[PBE0-D3(BJ)//ωB97X-D3(BJ)] gas-phase dissociative ionization e⁻ + PhNMe2 → C7H8N⁺ (SMILES C[N]c1ccccc1) + CH3 + 2 e⁻, parent molecule: N,N-dimethylaniline: thermodynamic energy threshold E_thr at 0 K = 10.56 eV
[PBE0-D3(BJ)//ωB97X-D3(BJ)] gas-phase electron-impact dissociative ionization TeOF4 + e⁻ → F⁺ + TeOF3 + 2e⁻ (remark: not checked against measurements): thermodynamic energy threshold E_thr at 0 K = 20.38 eV
[r2SCAN-D4//ωB97X-D3(BJ)] gas-phase electron-impact dissociative ionization SiOF + e⁻ → F⁺ + SiO + 2e⁻ (remark: not checked against measurements): thermodynamic energy threshold E_thr at 0 K = 21.42 eV
[ωB97M-V//ωB97X-D3(BJ)] reaction Hf(NH2)2(g) + e⁻ → Hf(NH2)⁺(g) + NH2⁻(g) + e⁻ (remark: not checked against measurements; the spin-orbit correction may lower a closed shell slightly too much; spin-contaminated): thermodynamic energy threshold E_thr at 0 K = 10.00 eV